DFT-r2SCAN run on tetragonal PdGe₂ [I4/mcm] (remark: doubtful: it includes the strain energy of another functional's geometry) finished: E_form = -0.06 eV atom⁻¹
DFT-PBEsol run on rhombohedral Ga₂ZnRuSc₄ [R-3m] finished: E_form = -0.59 eV atom⁻¹